First-principles data

SrNb2O4 (space group Pbcm) | r²SCAN | formation energy from the elements -2.89 eV/atom
elpasolite Cs₂LiYCl₆ | r2SCAN+rVV10 | formation energy from the elements -2.54 eV/atom
NaIr₂O₆ (space group P3̄1m) | PBEsol | formation energy from the elements -0.93 eV/atom
AgCdVO₄ (space group P1) | r²SCAN | formation energy from the elements -1.72 eV/atom
AgBiTe₂ (space group R3̄m) | r2SCAN+rVV10 | formation energy from the elements -0.18 eV/atom
BiVO4 (space group P21), no spin | r2SCAN+D3 | formation energy from the elements -2.08 eV/atom
La₂BC₂ (space group I4/mmm) | PBE | formation energy from the elements -0.29 eV/atom
NaI3Br3 (space group P1) | r²SCAN | formation energy from the elements -0.55 eV/atom
CsPd₂H (space group Fd3̄m) | r²SCAN | formation energy from the elements -0.20 eV/atom
stannite-type Cu₂HgSnSe₄ | HSE06 | formation energy from the elements -0.39 eV/atom
ThCdSbN (space group P4/nmm) | HSE06 | formation energy from the elements -1.07 eV/atom
NaPb₃SbS₅ (space group P1) | r2SCAN+rVV10 | formation energy from the elements -0.71 eV/atom
In₂Nb₄O₁₁ (space group R3̄c) | r²SCAN | formation energy from the elements -2.52 eV/atom
AlVO4 (space group P2/c) | r2SCAN+rVV10 | formation energy from the elements -2.86 eV/atom
Be₂AlB₂ (space group P3̄m1) | r²SCAN | formation energy from the elements 0.34 eV/atom
Ba₅Ac₂Nb₁₆O₄₀ (space group P2/m), treated as non-magnetic | r²SCAN | formation energy from the elements -3.01 eV/atom
NaAlS₂ (space group R3̄m) | HSE06 | formation energy from the elements -1.31 eV/atom
BeGeN₂ (space group Pm) | HSE06 | formation energy from the elements -0.69 eV/atom
Sr₃As₁₀P₄ (space group P2₁/c) | r2SCAN+rVV10 | formation energy from the elements -0.51 eV/atom
YRuPO (space group P4/nmm) | r²SCAN | formation energy from the elements -2.24 eV/atom
YCo₂Si₂ (space group I4/mmm) | r²SCAN | formation energy from the elements -0.76 eV/atom
CsU2Se6 (space group Immm) | r2SCAN+rVV10 | formation energy from the elements -1.38 eV/atom
K₅CuAs₂ (space group P6₃/mmc) | r2SCAN+rVV10 | formation energy from the elements -0.46 eV/atom
LaPt2B (space group P6222) | r2SCAN+rVV10 | formation energy from the elements -0.99 eV/atom